Calculated properties

* AgNaS (space group Cmcm, #63): a fit to the RPA's screening (on r2SCAN's bands) inverse range of the screening 1.23 Å⁻¹
* NbV3O6 (space group R3): r2SCAN+U formation energy -2.6 eV/atom